First-principles data

| Formula | Symmetry | Case | Theory | Remark | Result |
|---|---|---|---|---|---|
| monoclinic As2Se3 | P21/c | - | r2SCAN+rVV10 | - | nearest neighbours (As–Se) 2.39 Å |
| Pb2CdI6 | #162 | - | r2SCAN+rVV10 | - | volume 41 Å³ per atom |
| Be2SnSiAs4 | I-4 | (110) surface, ending in BeSnAs2 over As, from the bulk band edges | DFT-r2SCAN | - | ionization potential 5.1 eV |
| Cd2ZnS3 | #44 | Zn vacancy (VZn), at the defect's most favorable μ limit | r2SCAN with HSE06 band edges | further charges may be stable | formation energy with Fermi level in mid gap 2.03 eV |
| BaTiOF4 | Pbcm | (110) surface, ending in F over Ba, from the bulk band edges | DFT-HSE06 | - | ionization potential 8.0 eV |
| Ca2YGa8(1 0 0) surface | #71 | Ca2YGa8-terminated, with Ca2YGa8 beneath | DFT-r2SCAN | - | outer atoms move out from slab middle (Ca) -0.02 Å; outer atoms move out from slab middle (Y) -0.11 Å |
| zinc blende ZnS | - | Ru hopping between interstitial positions, 2+ charge state | DFT-r2SCAN | If the spin changes on the way, to 2 unpaired electrons, the barrier in r2SCAN in the smaller cell could be as low as 1.80 eV; If the spin changes on the way, to 4 unpaired electrons, the barrier in r2SCAN could be as low as 1.71 eV; If the spin changes on the way, to 4 unpaired electrons, the barrier in HSE06 could be as low as 1.87 eV | migration barrier (in all three dimensions) 2.13 eV |
| Li3BS3 | Pnma | Li vacancy, site 8d at 0.17 0.51 0.6 | DFT-HSE06 | further charges may be stable | transition level above valence band (0/-1) 0.74 eV; transition level below conduction band (0/-1) 3.39 eV |